Relaxed structures from a DFT study of these cases:
- a regular C-C bond with added S near the interface of SiO2 on the polar faces of 4H-SiC (model 4)
- a regular C-C bond near the interface of SiO2 on the polar faces of 4H-SiC (model 4)

They can include metastable forms and reference structures, such as a clean host or a free molecule. Learned potentials proposed many of the starting structures, and made any amorphous part.

A periodic cell (C92H8O62SSi118, charge -1, net moment 1 μB), relaxed in r2SCAN:
281
Lattice="11.0972 0 0 -0.4268 11.089 0 -0.2095 -0.4619 25.8273" pbc="T T T"
C 10.217 9.208 0.548
C 8.89 4.111 0.647
C 1.651 0.386 0.704
C 9.742 1.116 0.713
C 6.717 1.911 0.682
C 0.768 3.323 0.704
C 7.18 9.958 0.686
C 4.185 10.658 0.736
C 3.773 2.567 0.823
C 5.924 4.71 0.807
C 2.95 5.526 0.771
C -0.041 6.272 0.754
C 8.048 7.026 0.788
C 5.074 7.729 0.82
C 2.186 8.553 0.759
Si 6.318 0.146 1.256
Si 0.356 1.601 1.34
Si 8.454 2.363 1.298
Si 10.6 4.562 1.34
Si 1.683 6.78 1.301
Si 9.773 7.513 1.306
Si 0.808 9.74 1.307
Si 8.924 10.452 1.258
Si 3.353 0.834 1.373
Si 2.484 3.81 1.353
Si 7.631 5.297 1.371
Si 4.647 6 1.36
Si 6.773 8.232 1.382
Si 5.449 3.05 1.513
Si 3.845 8.964 1.511
C 6.351 0.123 3.192
C 0.366 1.593 3.228
C 8.473 2.342 3.207
C 2.493 3.807 3.249
C 10.606 4.551 3.231
C 1.665 6.784 3.213
C 9.768 7.518 3.211
C 0.798 9.719 3.208
C 8.915 10.455 3.178
C 3.357 0.84 3.26
C 5.478 3.053 3.343
C 7.627 5.287 3.258
C 4.657 6.011 3.259
C 6.777 8.25 3.262
C 3.811 8.98 3.342
Si 9.753 1.098 3.84
Si -0.05 6.285 3.846
Si 10.187 9.232 3.848
Si 7.204 9.98 3.846
Si 1.644 0.356 3.865
Si 6.782 1.827 3.884
Si 3.76 2.568 3.91
Si 0.786 3.318 3.869
Si 8.906 4.055 3.872
Si 5.926 4.792 3.909
Si 2.933 5.536 3.864
Si 8.065 7.019 3.871
Si 5.086 7.737 3.913
Si 2.077 8.492 3.881
Si 4.23 10.72 3.894
C 1.645 0.358 5.749
C 9.752 1.097 5.735
C 0.786 3.314 5.75
C 2.929 5.537 5.746
C -0.057 6.277 5.735
C 10.184 9.236 5.736
C 7.201 9.979 5.74
C 6.78 1.831 5.766
C 3.773 2.572 5.778
C 8.906 4.05 5.755
C 5.924 4.792 5.777
C 8.057 7.014 5.753
C 5.073 7.747 5.78
C 2.071 8.495 5.758
C 4.222 10.718 5.77
Si 8.054 0.604 6.402
Si 5.069 1.347 6.411
Si 2.064 2.086 6.398
Si 10.181 2.818 6.396
Si 7.204 3.558 6.407
Si 4.207 4.303 6.394
Si 1.219 5.041 6.378
Si 9.335 5.777 6.384
Si 6.348 6.516 6.404
Si 3.355 7.259 6.394
Si 0.363 8.002 6.387
Si 8.477 8.745 6.383
Si 5.499 9.481 6.403
Si 2.505 10.221 6.394
Si 10.606 10.96 6.383
C -0.065 -0.122 8.272
C 8.049 0.606 8.294
C 5.069 1.346 8.297
C 2.066 2.092 8.281
C 10.18 2.816 8.294
C 7.203 3.559 8.298
C 4.207 4.298 8.27
C 1.218 5.038 8.258
C 9.328 5.775 8.27
C 6.335 6.514 8.277
C 3.351 7.258 8.275
C 0.36 8.003 8.274
C 8.471 8.744 8.271
C 5.494 9.481 8.294
C 2.504 10.221 8.28
Si 1.648 0.367 8.905
Si 9.748 1.091 8.939
Si 6.773 1.838 8.94
Si 3.78 2.577 8.903
Si 0.788 3.326 8.922
Si 8.912 4.055 8.931
Si 5.91 4.788 8.911
Si 2.925 5.526 8.896
Si -0.057 6.266 8.892
Si 8.038 7.01 8.887
Si 5.058 7.751 8.913
Si 2.074 8.492 8.91
Si 10.178 9.247 8.902
Si 7.201 9.974 8.934
Si 4.209 10.709 8.934
C 8.027 7.008 10.745
C 1.649 0.375 10.773
C 9.737 1.087 10.838
C 6.772 1.841 10.832
C 3.78 2.571 10.773
C 0.784 3.333 10.813
C 8.913 4.06 10.825
C 5.899 4.78 10.788
C 2.923 5.512 10.762
C -0.053 6.266 10.757
C 5.055 7.75 10.788
C 2.078 8.488 10.778
C 10.182 9.252 10.773
C 7.199 9.978 10.827
C 4.208 10.708 10.822
Si 9.753 7.506 11.32
Si 3.354 0.866 11.429
Si 0.356 1.596 11.418
Si 5.461 3.056 11.444
Si 2.512 3.784 11.429
Si 7.604 5.283 11.407
Si 4.614 6.025 11.398
Si 1.657 6.756 11.403
Si 6.764 8.249 11.421
Si 0.809 9.731 11.407
Si 6.343 0.117 11.479
Si 8.475 2.343 11.488
Si 10.615 4.582 11.495
Si 3.773 8.972 11.474
Si 8.905 10.438 11.517
C 9.734 7.499 13.119
C 1.683 6.689 13.249
C 3.387 1.003 13.346
C 0.33 1.601 13.271
C 2.616 3.657 13.339
C 7.562 5.27 13.282
C 4.594 6.031 13.268
C 6.781 8.244 13.306
C 0.84 9.777 13.253
C 6.347 0.135 13.384
C 8.45 2.362 13.409
C 5.303 3.012 13.363
C 3.792 8.979 13.354
C 10.627 4.601 13.466
C 8.9 10.411 13.513
C 3.759 2.54 13.795
Si 8.092 7.016 13.8
Si 1.637 0.394 13.886
Si 5.813 4.788 13.893
Si 2.921 5.469 13.9
Si 5.079 7.731 13.9
Si 4.192 10.702 13.922
Si 9.751 1.091 13.991
Si 6.727 1.871 14.021
Si 0.809 3.283 13.962
Si 8.86 4.117 14.014
Si -0.032 6.481 13.962
Si 10.321 9.076 13.97
Si 7.137 9.942 14.049
Si 1.904 8.414 14.124
C 0.196 7.957 15.189
O 8.369 6.991 15.419
O 1.406 0.437 15.527
O 5.713 4.962 15.52
O 2.834 5.417 15.541
O 5.362 7.557 15.528
O 9.977 1.166 15.634
S 3.674 2.567 15.62
O 0.685 3.052 15.604
O 8.618 4.373 15.645
O 4.235 10.554 15.574
O 6.941 1.975 15.656
O 6.791 9.904 15.697
H 4.092 1.314 15.841
Si 0.383 1.543 16.163
H 0.268 8.04 16.262
Si 8.45 5.773 16.482
Si 5.632 6.269 16.492
Si 5.45 10.207 16.593
Si 2.919 5.558 17.143
Si 6.733 1.882 17.253
O 7.05 6.067 17.317
O 9.774 5.784 17.406
O 6.109 0.426 17.52
O 1.457 6.168 17.538
O 4.33 6.33 17.466
O 5.69 3.011 17.743
O 0.51 1.484 17.755
O 4.929 9.196 17.776
O 3.214 4.229 18.039
O 8.052 1.908 18.225
Si -0.021 6.249 18.218
O -0.362 7.792 18.61
Si 4.511 3.526 18.721
Si 0.241 0.913 19.229
O 10.503 10.417 19.178
Si 4.594 9.649 19.304
O 3.918 -0.259 19.423
O 3.822 2.294 19.464
O 0.073 5.265 19.531
Si -0.012 8.983 19.639
Si 8.514 1.961 19.789
O 5.351 4.407 19.81
O 1.59 9.03 19.776
O 10.137 1.816 19.854
O 5.947 10.088 20.019
O 1.611 0.996 20.092
Si 3.229 0.995 20.161
O 2.288 6.493 20.233
O 4.05 8.404 20.202
O 7.904 3.377 20.351
Si 2.55 8.046 20.627
Si 1.114 5.475 20.731
O 8.008 0.768 20.786
Si 6.452 3.897 20.892
O 8.224 9.245 20.93
O -0.514 8.535 21.119
Si 7.074 10.359 21.099
O 1.831 4.17 21.384
O 5.831 2.586 21.606
O 3.663 1.083 21.737
O 8.608 6.747 21.746
Si 9.157 8.27 21.803
O 6.595 5.111 21.944
O 0.416 6.194 22.008
O 2.166 8.224 22.211
Si 4.582 2.157 22.513
O 6.562 10.074 22.616
Si 7.532 6.107 22.781
O 3.792 3.507 22.944
Si 2.453 4.376 22.886
Si 1.4 7.032 23.019
O 2.62 5.954 23.299
O 6.66 7.376 23.392
O 9.181 8.583 23.41
Si 6.261 8.943 23.741
O 5.205 1.537 23.885
O 8.289 5.188 23.924
O 7.656 2.559 24.044
O 4.651 9.02 23.951
O 2.981 -0.352 24.136
O 1.02 1.432 24.104
O 10.127 3.228 24.093
O 1.471 3.929 24.065
O -0.011 10.062 24.071
O 0.33 7.469 24.158
Si 10.378 8.683 24.511
Si 8.668 3.724 24.588
Si 1.486 0.001 24.677
Si 0.486 2.842 24.686
Si 6.274 2.275 24.857
Si 3.475 9.618 24.873
O 7.046 9.47 25.059
O 5.742 3.835 25.214
O 2.456 8.324 25.194
H 9.537 0.663 25.441
H 2.777 5.073 25.508
H -0.254 5.793 25.486
H 7.798 6.567 25.526
H 3.628 2.117 25.557
H 4.807 7.272 25.555

A periodic cell (C92H8O62SSi118, charge -2), relaxed in r2SCAN:
281
Lattice="11.0972 0 0 -0.4268 11.089 0 -0.2095 -0.4619 25.8273" pbc="T T T"
C 10.215 9.21 0.545
C 8.888 4.114 0.64
C 1.649 0.388 0.7
C 9.74 1.118 0.709
C 6.716 1.913 0.676
C 0.767 3.325 0.698
C -0.043 6.274 0.749
C 7.18 9.96 0.685
C 4.183 10.659 0.728
C 3.771 2.569 0.819
C 5.922 4.712 0.804
C 2.948 5.529 0.765
C 8.047 7.028 0.786
C 5.073 7.732 0.815
C 2.184 8.554 0.75
Si 6.318 0.147 1.257
Si 0.353 1.603 1.341
Si 8.454 2.366 1.299
Si 10.598 4.564 1.34
Si 1.681 6.782 1.301
Si 9.772 7.515 1.307
Si 0.808 9.74 1.307
Si 8.922 10.456 1.26
Si 3.352 0.836 1.373
Si 2.483 3.813 1.353
Si 7.629 5.299 1.371
Si 4.645 6.003 1.36
Si 6.772 8.234 1.383
Si 5.447 3.052 1.513
Si 3.842 8.965 1.507
C 6.348 0.125 3.186
C 0.365 1.597 3.223
C 8.473 2.345 3.203
C 2.492 3.808 3.244
C 10.605 4.552 3.226
C 1.663 6.785 3.209
C 9.769 7.521 3.209
C 0.798 9.721 3.203
C 8.914 10.458 3.174
C 3.355 0.842 3.256
C 5.479 3.055 3.34
C 7.626 5.289 3.254
C 4.654 6.014 3.255
C 6.777 8.253 3.259
C 3.811 8.982 3.335
Si 9.752 1.098 3.842
Si -0.049 6.284 3.847
Si 10.186 9.24 3.849
Si 7.202 9.984 3.845
Si 1.639 0.358 3.867
Si 6.782 1.826 3.883
Si 3.758 2.57 3.909
Si 0.786 3.321 3.869
Si 8.906 4.056 3.87
Si 5.923 4.795 3.909
Si 2.93 5.536 3.865
Si 8.063 7.021 3.872
Si 5.085 7.739 3.914
Si 2.076 8.494 3.876
Si 4.229 10.722 3.894
C 1.641 0.359 5.747
C 9.747 1.1 5.734
C 0.782 3.314 5.748
C 2.925 5.538 5.745
C -0.061 6.278 5.732
C 8.053 7.016 5.75
C 10.178 9.238 5.734
C 7.196 9.981 5.738
C 6.775 1.833 5.762
C 3.767 2.574 5.775
C 8.902 4.052 5.752
C 5.92 4.792 5.775
C 5.066 7.749 5.778
C 2.064 8.497 5.752
C 4.217 10.72 5.767
Si 8.048 0.606 6.398
Si 5.063 1.351 6.408
Si 2.06 2.085 6.396
Si 10.176 2.819 6.394
Si 7.198 3.558 6.406
Si 4.203 4.303 6.391
Si 1.214 5.043 6.373
Si 9.329 5.782 6.382
Si 6.343 6.518 6.398
Si 3.347 7.261 6.393
Si 0.355 8.003 6.387
Si 8.472 8.744 6.381
Si 5.493 9.483 6.401
Si 2.498 10.222 6.393
Si 10.601 10.961 6.378
C 11.021 -0.122 8.268
C 8.037 0.607 8.291
C 5.059 1.348 8.292
C 2.056 2.092 8.278
C 10.17 2.817 8.292
C 7.193 3.559 8.298
C 4.196 4.299 8.268
C 1.208 5.038 8.255
C 9.317 5.775 8.267
C 6.325 6.515 8.271
C 3.337 7.259 8.273
C 0.349 8.004 8.272
C 8.458 8.746 8.269
C 5.482 9.483 8.293
C 2.491 10.219 8.277
Si 1.639 0.365 8.905
Si 9.738 1.091 8.935
Si 6.762 1.838 8.939
Si 3.77 2.576 8.901
Si 0.779 3.326 8.918
Si 8.902 4.056 8.93
Si 5.899 4.79 8.907
Si 2.915 5.529 8.895
Si -0.068 6.268 8.889
Si 8.027 7.011 8.883
Si 5.046 7.75 8.909
Si 2.062 8.493 8.913
Si 10.168 9.246 8.9
Si 7.189 9.976 8.934
Si 4.195 10.714 8.931
C 8.018 7.01 10.743
C 1.64 0.373 10.772
C 9.73 1.088 10.835
C 6.764 1.84 10.833
C 3.772 2.575 10.771
C 0.777 3.332 10.81
C 8.908 4.06 10.825
C 5.894 4.782 10.785
C 2.915 5.515 10.761
C -0.059 6.268 10.754
C 5.048 7.75 10.78
C 2.075 8.491 10.782
C 10.177 9.252 10.772
C 7.191 9.98 10.828
C 4.199 10.713 10.816
Si 9.746 7.507 11.313
Si 3.346 0.865 11.418
Si 0.35 1.595 11.415
Si 5.455 3.059 11.437
Si 2.506 3.788 11.426
Si 7.599 5.286 11.4
Si 4.607 6.03 11.388
Si 1.651 6.76 11.408
Si 6.753 8.253 11.419
Si 0.803 9.729 11.413
Si 6.331 0.114 11.485
Si 8.468 2.342 11.486
Si 10.614 4.584 11.492
Si 3.778 8.978 11.475
Si 8.899 10.44 11.515
C 9.729 7.496 13.11
C 3.384 1.002 13.331
C 0.331 1.603 13.269
C 2.618 3.658 13.336
C 7.561 5.272 13.28
C 4.591 6.039 13.261
C 1.673 6.687 13.255
C 6.782 8.246 13.304
C 3.824 8.996 13.329
C 0.832 9.77 13.264
C 6.344 0.144 13.395
C 8.449 2.362 13.407
C 5.303 3.019 13.358
C 10.625 4.599 13.468
C 8.896 10.415 13.513
C 3.765 2.54 13.781
Si 8.09 7.02 13.793
Si 1.639 0.388 13.874
Si 5.813 4.8 13.87
Si 2.917 5.473 13.889
Si 5.076 7.744 13.887
Si 4.19 10.706 13.935
Si 9.753 1.093 13.987
Si 6.725 1.872 14.028
Si 0.819 3.286 13.955
Si 8.859 4.116 14.008
Si -0.043 6.482 13.963
Si 10.31 9.069 13.973
Si 7.133 9.945 14.049
Si 1.894 8.409 14.173
C 0.138 7.939 15.201
O 8.346 6.991 15.418
O 1.436 0.456 15.523
O 5.697 4.959 15.513
O 2.843 5.406 15.535
O 5.36 7.557 15.521
O 9.995 1.178 15.631
S 3.796 2.338 15.59
O 0.732 3.055 15.604
O 8.618 4.375 15.643
O 4.223 10.502 15.575
O 6.984 1.991 15.663
O 6.793 9.9 15.699
H 4.412 3.494 15.825
Si 0.403 1.55 16.154
H 0.238 8.033 16.271
Si 8.443 5.773 16.474
Si 5.626 6.278 16.485
Si 5.438 10.197 16.581
Si 2.914 5.558 17.129
Si 6.728 1.865 17.245
O 7.04 6.057 17.312
O 9.759 5.786 17.414
O 6.119 0.409 17.517
O 1.452 6.156 17.536
O 4.325 6.327 17.465
O 5.668 2.991 17.731
O 0.519 1.488 17.751
O 4.936 9.188 17.783
O 3.226 4.21 17.999
O 8.035 1.912 18.236
Si -0.027 6.249 18.211
O -0.359 7.793 18.61
Si 4.506 3.518 18.721
Si 0.242 0.916 19.22
O 10.5 10.42 19.171
Si 4.595 9.658 19.3
O 3.918 -0.25 19.417
O 3.806 2.31 19.489
O 0.07 5.271 19.53
Si -0.014 8.987 19.634
O 10.137 1.819 19.845
Si 8.512 1.962 19.791
O 5.358 4.405 19.796
O 1.588 9.038 19.776
O 5.939 10.107 20.027
O 1.606 0.993 20.095
Si 3.223 0.995 20.163
O 2.288 6.501 20.226
O 4.049 8.416 20.205
O 7.908 3.379 20.36
Si 2.55 8.054 20.625
Si 1.112 5.485 20.727
O 8.017 0.77 20.794
Si 6.451 3.898 20.889
O 8.217 9.243 20.924
O 10.579 8.543 21.114
Si 7.074 10.363 21.101
O 1.83 4.178 21.376
O 5.824 2.589 21.599
O 3.662 1.077 21.739
O 8.607 6.749 21.741
Si 9.154 8.273 21.801
O 6.589 5.118 21.935
O 0.417 6.203 22.004
O 2.166 8.229 22.208
Si 4.578 2.156 22.511
O 6.566 10.079 22.617
Si 7.53 6.11 22.777
O 3.786 3.507 22.935
Si 2.448 4.378 22.881
Si 1.401 7.038 23.021
O 2.62 5.956 23.292
O 6.657 7.379 23.381
O 9.179 8.588 23.405
Si 6.257 8.946 23.74
O 5.205 1.541 23.881
O 8.287 5.188 23.913
O 4.648 9.027 23.938
O 7.65 2.563 24.035
O 2.977 -0.349 24.129
O 1.018 1.434 24.098
O 10.122 3.227 24.085
O 1.46 3.932 24.053
O -0.013 10.064 24.066
O 0.323 7.472 24.152
Si 10.374 8.688 24.513
Si 8.665 3.724 24.586
Si 1.483 0.003 24.678
Si 0.481 2.842 24.684
Si 6.273 2.279 24.858
Si 3.472 9.62 24.867
O 7.044 9.467 25.054
O 5.741 3.839 25.208
O 2.454 8.324 25.177
H 9.533 0.665 25.437
H 2.775 5.077 25.503
H -0.258 5.797 25.482
H 7.798 6.57 25.524
H 4.806 7.274 25.55
H 3.626 2.118 25.553

A periodic cell (C92H8O62SSi118, charge -2), relaxed in r2SCAN:
281
Lattice="11.0972 0 0 -0.4268 11.089 0 -0.2095 -0.4619 25.8273" pbc="T T T"
C 10.216 9.21 0.544
C 8.888 4.114 0.641
C 1.65 0.388 0.701
C 9.74 1.118 0.709
C 6.715 1.913 0.676
C 0.767 3.325 0.698
C -0.042 6.274 0.749
C 7.18 9.96 0.684
C 4.183 10.659 0.729
C 3.772 2.569 0.819
C 5.922 4.712 0.804
C 2.949 5.528 0.766
C 8.047 7.028 0.786
C 5.073 7.731 0.815
C 2.184 8.554 0.751
Si 6.317 0.147 1.257
Si 0.354 1.603 1.341
Si 8.454 2.365 1.299
Si 10.598 4.564 1.34
Si 1.681 6.782 1.301
Si 9.772 7.515 1.307
Si 0.808 9.74 1.307
Si 8.923 10.455 1.26
Si 3.352 0.836 1.374
Si 2.483 3.812 1.353
Si 7.629 5.299 1.371
Si 4.645 6.002 1.361
Si 6.772 8.234 1.383
Si 5.447 3.052 1.513
Si 3.842 8.965 1.508
C 6.348 0.125 3.187
C 0.365 1.596 3.224
C 8.473 2.344 3.203
C 2.492 3.808 3.245
C 10.605 4.552 3.226
C 1.664 6.785 3.209
C 9.769 7.521 3.209
C 0.797 9.721 3.203
C 8.914 10.457 3.174
C 3.355 0.841 3.257
C 5.478 3.054 3.34
C 7.626 5.288 3.255
C 4.655 6.014 3.255
C 6.777 8.252 3.259
C 3.811 8.982 3.336
Si 9.752 1.098 3.842
Si -0.049 6.284 3.848
Si 10.186 9.238 3.849
Si 7.202 9.983 3.846
Si 1.64 0.358 3.867
Si 6.782 1.826 3.884
Si 3.758 2.57 3.91
Si 0.786 3.321 3.87
Si 8.906 4.056 3.871
Si 5.923 4.794 3.909
Si 2.93 5.536 3.866
Si 8.063 7.02 3.872
Si 5.085 7.738 3.914
Si 2.076 8.493 3.877
Si 4.229 10.722 3.895
C 1.641 0.358 5.747
C 9.748 1.099 5.734
C 0.783 3.314 5.749
C 2.926 5.538 5.745
C -0.06 6.277 5.732
C 8.053 7.016 5.749
C 10.179 9.238 5.734
C 7.196 9.98 5.738
C 6.776 1.832 5.762
C 3.768 2.574 5.776
C 8.902 4.051 5.752
C 5.92 4.792 5.775
C 5.067 7.749 5.778
C 2.065 8.496 5.753
C 4.217 10.72 5.768
Si 8.049 0.606 6.399
Si 5.063 1.35 6.41
Si 2.06 2.084 6.398
Si 10.177 2.818 6.395
Si 7.199 3.558 6.407
Si 4.203 4.303 6.393
Si 1.215 5.042 6.375
Si 9.33 5.781 6.383
Si 6.344 6.517 6.399
Si 3.347 7.261 6.395
Si 0.357 8.003 6.388
Si 8.473 8.744 6.382
Si 5.493 9.482 6.402
Si 2.499 10.222 6.395
Si 10.602 10.961 6.38
C 11.023 -0.122 8.27
C 8.038 0.606 8.291
C 5.06 1.348 8.292
C 2.056 2.09 8.28
C 10.171 2.816 8.292
C 7.194 3.559 8.297
C 4.196 4.298 8.27
C 1.209 5.037 8.257
C 9.319 5.774 8.267
C 6.326 6.513 8.271
C 3.338 7.259 8.274
C 0.351 8.003 8.272
C 8.46 8.744 8.269
C 5.483 9.482 8.293
C 2.492 10.219 8.278
Si 1.641 0.364 8.909
Si 9.739 1.09 8.937
Si 6.763 1.838 8.938
Si 3.77 2.575 8.904
Si 0.78 3.325 8.921
Si 8.903 4.056 8.93
Si 5.9 4.789 8.91
Si 2.915 5.529 8.899
Si -0.066 6.268 8.891
Si 8.028 7.009 8.884
Si 5.047 7.748 8.91
Si 2.063 8.492 8.917
Si 10.171 9.245 8.902
Si 7.191 9.974 8.933
Si 4.196 10.713 8.932
C 8.018 7.008 10.741
C 1.642 0.371 10.777
C 9.731 1.087 10.835
C 6.765 1.841 10.831
C 3.772 2.574 10.773
C 0.777 3.332 10.813
C 8.908 4.059 10.824
C 5.893 4.78 10.787
C 2.914 5.515 10.765
C -0.057 6.268 10.754
C 5.049 7.747 10.779
C 2.076 8.49 10.785
C 10.179 9.251 10.772
C 7.193 9.978 10.824
C 4.2 10.714 10.814
Si 9.746 7.505 11.312
Si 3.348 0.866 11.425
Si 0.351 1.593 11.418
Si 5.455 3.057 11.441
Si 2.506 3.788 11.429
Si 7.597 5.283 11.402
Si 4.607 6.028 11.394
Si 1.651 6.761 11.416
Si 6.753 8.25 11.418
Si 0.805 9.726 11.422
Si 6.334 0.113 11.478
Si 8.469 2.343 11.484
Si 10.612 4.585 11.493
Si 3.782 8.978 11.477
Si 8.9 10.437 11.514
C 9.726 7.494 13.106
C 3.386 1.004 13.344
C 0.329 1.6 13.272
C 2.613 3.659 13.339
C 7.557 5.269 13.279
C 4.59 6.036 13.265
C 1.67 6.688 13.263
C 6.784 8.243 13.303
C 3.842 8.999 13.322
C 0.831 9.768 13.273
C 6.351 0.146 13.384
C 8.449 2.363 13.406
C 5.299 3.015 13.361
C 10.62 4.601 13.464
C 8.894 10.412 13.508
C 3.755 2.542 13.794
Si 8.089 7.015 13.791
Si 1.637 0.386 13.887
Si 5.807 4.792 13.886
Si 2.915 5.476 13.896
Si 5.078 7.742 13.888
Si 4.198 10.702 13.909
Si 9.749 1.089 13.985
Si 6.726 1.875 14.016
Si 0.805 3.285 13.957
Si 8.856 4.117 14.008
Si -0.048 6.483 13.964
Si 10.306 9.065 13.973
Si 7.134 9.943 14.04
Si 1.883 8.406 14.211
C 0.109 7.931 15.207
O 8.341 6.987 15.415
O 1.408 0.446 15.532
O 5.71 4.965 15.517
O 2.836 5.398 15.541
O 5.361 7.564 15.522
O 9.973 1.166 15.631
S 3.676 2.562 15.622
O 0.678 3.059 15.603
O 8.615 4.371 15.644
O 4.237 10.564 15.568
O 6.941 1.984 15.656
O 6.793 9.907 15.694
H 4.061 1.297 15.834
Si 0.379 1.548 16.154
H 0.213 8.027 16.276
Si 8.439 5.772 16.475
Si 5.629 6.276 16.481
Si 5.448 10.211 16.581
Si 2.917 5.566 17.134
Si 6.729 1.884 17.247
O 7.042 6.064 17.319
O 9.76 5.786 17.409
O 6.108 0.428 17.517
O 1.453 6.174 17.534
O 4.328 6.336 17.461
O 5.692 3.014 17.75
O 0.502 1.493 17.751
O 4.93 9.202 17.771
O 3.21 4.242 18.043
O 8.048 1.909 18.224
Si -0.027 6.252 18.206
O -0.37 7.792 18.617
Si 4.508 3.534 18.715
Si 0.238 0.919 19.221
O 10.5 10.422 19.174
Si 4.591 9.659 19.294
O 3.913 -0.252 19.416
O 3.817 2.303 19.462
O 0.074 5.268 19.522
Si -0.016 8.988 19.635
Si 8.511 1.963 19.785
O 5.346 4.414 19.809
O 1.586 9.034 19.771
O 10.134 1.819 19.854
O 5.94 10.101 20.018
O 1.608 1.001 20.087
Si 3.226 1.002 20.154
O 2.292 6.498 20.225
O 4.048 8.414 20.195
O 7.902 3.379 20.349
Si 2.55 8.052 20.619
Si 1.115 5.481 20.72
O 8.009 0.771 20.785
Si 6.449 3.902 20.887
O 8.216 9.244 20.923
O 10.581 8.551 21.12
Si 7.07 10.362 21.095
O 1.829 4.176 21.376
O 5.827 2.592 21.602
O 3.661 1.088 21.73
O 8.612 6.752 21.744
Si 9.155 8.277 21.802
O 6.596 5.117 21.937
O 0.418 6.202 21.996
O 2.167 8.229 22.203
Si 4.578 2.161 22.51
O 6.561 10.078 22.612
Si 7.534 6.111 22.778
O 3.785 3.51 22.939
Si 2.446 4.38 22.88
Si 1.399 7.039 23.013
O 2.617 5.958 23.291
O 6.659 7.379 23.383
O 9.176 8.594 23.407
Si 6.257 8.947 23.738
O 5.203 1.542 23.88
O 8.291 5.189 23.916
O 4.648 9.024 23.94
O 7.65 2.564 24.037
O 2.979 -0.349 24.129
O 1.022 1.435 24.099
O 10.122 3.224 24.086
O 1.459 3.934 24.053
O 0.322 7.473 24.146
O -0.012 10.066 24.066
Si 10.375 8.689 24.511
Si 8.665 3.724 24.587
Si 1.485 0.004 24.677
Si 0.482 2.843 24.684
Si 6.272 2.279 24.857
Si 3.472 9.619 24.868
O 7.043 9.471 25.053
O 5.74 3.839 25.209
O 2.452 8.325 25.18
H 9.534 0.666 25.437
H 2.776 5.076 25.503
H -0.257 5.797 25.482
H 7.797 6.569 25.524
H 3.626 2.118 25.553
H 4.806 7.274 25.55
